Computed values

When LiMgFeO3 in Imm2 (+1.5% uniaxial strain along [001]) is calculated with r2SCAN, the mean electron mass is 3.44 electron masses.
When ZrAu2Al in P63/mmc is calculated with PBEsol, the density of states within about 0.2 eV of the Fermi level is 0.490 states/eV per atom.